Sr2Pd2Pt (space group Immm, #71) by r2SCAN => interband ε2 averaged over 800–2500 nm 24
Sc2NiPtC (space group P4/mmm, #123) by r2SCAN => interband ε2 averaged over 800–2500 nm 27
SrRu2BP (space group I4mm) by r2SCAN => interband ε2 averaged over 800–2500 nm 19
Pd8InBi2 (space group Immm, #71) by r2SCAN => interband ε2 averaged over 800–2500 nm 43